At the PET-OMat-S (machine-learned potential) level, La$_{2}$Zn$_{2}$Sn (#71) shows a Hill-averaged shear modulus G$_{H}$ of 22.25 GPa, an E$_{VRH}$ of 58.55 GPa, a ν (Hill average) of 0.316, a longitudinal acoustic velocity (polycrystalline average) of 3.497 km/s, an aggregate shear-wave velocity V$_{S}$ of 1.815 km/s and a Debye temperature derived from elastic moduli of 204.3 K.
According to PBEsol on HSE06 bands + spin-orbit coupling, BaSe2 (I4/mcm) has an isotropic average of the electron mobility at T = 300 K of 38.67 cm² V⁻¹ s⁻¹, an electron mobility in the ab plane at 300 K of 48.65 cm² V⁻¹ s⁻¹, an electron mobility along the c axis at 300 K of 18.72 cm² V⁻¹ s⁻¹, a directionally averaged hole mobility at 300 K of 37.56 cm² V⁻¹ s⁻¹, a basal-plane hole mobility at 300 K of 49.87 cm² V⁻¹ s⁻¹ and a hole mobility along the c axis at 300 K of 12.96 cm² V⁻¹ s⁻¹.